Simulation summary

| formula | system | theory | remark | result |
|---|---|---|---|---|
| Hf0.5Zr0.5O2 in the tetragonal P42/nmc structure with Al replacing 12.5% of the cations, charge-balanced by vacancies on 3.12% of the O sites | fully relaxed, single Hf14Zr14Al4O62 SQS | r2SCAN+rVV10 | this method missed its lab check; the tetragonal cell is distorted, and is tetragonal only on average | average clamped static dielectric constant 24.6; smallest principal component of the clamped static dielectric tensor 20.5; intermediate principal static dielectric constant at constant strain 25.1; highest principal static k value at fixed strain 28.0 |
| Hf0.5Zr0.5O2 (polar orthorhombic Pca2₁) doped with Al on 6.25% of the cation sublattice and charge-balanced by vacancies on 1.56% of O sites | fully relaxed, single Hf15Zr15Al2O63 SQS | HSE06 | - | average clamped static dielectric constant 24.8; static dielectric tensor component ε_11 at fixed strain, with 1 along the long axis a 19.8; low-frequency dielectric constant along [010], clamped cell 25.6; ε_cc(0) at fixed strain, c being the polar axis 28.9 |